Computed values

CsGaH4 (space group Pnma) by r2SCAN + SOC => valence-band spin splitting 0.00 meV, VB spin-splitting coefficient α 0.00 eV Å, conduction-band spin splitting 0.00 meV, conduction-band spin-splitting constant α 0.00 eV Å
C17H16N2S3 (space group P-1) by r2SCAN + SOC => valence-band spin splitting 0.00 meV, VB spin-splitting coefficient α 0.00 eV Å, conduction-band spin splitting 0.00 meV, conduction-band spin-splitting constant α 0.00 eV Å
MgCdIn2Cl6 (space group P4mm) by r2SCAN + SOC => valence-band spin splitting 0.00 meV, conduction-band spin splitting 0.00 meV
AuO (space group C2/m) by r2SCAN + SOC => valence-band spin splitting 0.00 meV, VB spin-splitting coefficient α 0.00 eV Å, conduction-band spin splitting 0.00 meV, conduction-band spin-splitting constant α 0.00 eV Å
BaSbO(BO3) (space group Pnma) by r2SCAN + SOC => valence-band spin splitting 0.00 meV, VB spin-splitting coefficient α 0.00 eV Å, conduction-band spin splitting 0.00 meV, conduction-band spin-splitting constant α 0.00 eV Å
C11H21N2O5P (space group P2_1) by r2SCAN + SOC => valence-band spin splitting 0.00 meV, conduction-band spin splitting 0.00 meV
W2TeSe3 (space group P3m1) by r2SCAN + SOC => valence-band spin splitting 0.00 meV, VB spin-splitting coefficient α 0.11 eV Å, conduction-band spin splitting 31 meV
Cs3LiMg2Cl8 (space group P-3m1) by r2SCAN + SOC => valence-band spin splitting 0.00 meV, VB spin-splitting coefficient α 0.00 eV Å, conduction-band spin splitting 0.00 meV, conduction-band spin-splitting constant α 0.00 eV Å
LiBiP2O7 (space group P2_1) by r2SCAN + SOC => valence-band spin splitting 6 meV, conduction-band spin splitting 130 meV
NaLiTlBr3 (space group P2_1/m) by r2SCAN + SOC => valence-band spin splitting 0.00 meV, VB spin-splitting coefficient α 0.00 eV Å, conduction-band spin splitting 0.00 meV, conduction-band spin-splitting constant α 0.00 eV Å
C14H14N2O5 (space group P-1) by r2SCAN + SOC => valence-band spin splitting 0.00 meV, VB spin-splitting coefficient α 0.00 eV Å, conduction-band spin splitting 0.00 meV, conduction-band spin-splitting constant α 0.00 eV Å
Tl2SrSe2 (space group R-3m) by r2SCAN + SOC => valence-band spin splitting 0.00 meV, VB spin-splitting coefficient α 0.00 eV Å, conduction-band spin splitting 0.00 meV, conduction-band spin-splitting constant α 0.00 eV Å
Rb2Pt(CN)4 (space group Imma) by r2SCAN + SOC => valence-band spin splitting 0.00 meV, VB spin-splitting coefficient α 0.00 eV Å, conduction-band spin splitting 0.00 meV, conduction-band spin-splitting constant α 0.00 eV Å
C12H4N2S2 (space group P-1) by r2SCAN + SOC => valence-band spin splitting 0.00 meV, VB spin-splitting coefficient α 0.00 eV Å, conduction-band spin splitting 0.00 meV, conduction-band spin-splitting constant α 0.00 eV Å
Cs2AgAlAs2 (space group Ibam) by r2SCAN + SOC => valence-band spin splitting 0.00 meV, VB spin-splitting coefficient α 0.00 eV Å, conduction-band spin splitting 0.00 meV, conduction-band spin-splitting constant α 0.00 eV Å
C32H24N2O2 (space group C2) by r2SCAN + SOC => valence-band spin splitting 0.00 meV, conduction-band spin splitting 0.00 meV